Computed values

N replacing O, plus added F, near the interface of an amorphous SiO2 layer on amorphous InGaZnO4, 3.0 angstroms inside the InGaZnO4 (amorphous) from interface 1
functional: TASK
remark: one site in one model; one charge is only metastable; includes a wider rearrangement of the stack; an unsure charge correction; its depth differs with its charge; the same calculation in HSE06 missed its lab check
Fermi level above the amorphous InGaZnO4 VBM at which charge states +5 and +4 have equal formation energy: -2.43 eV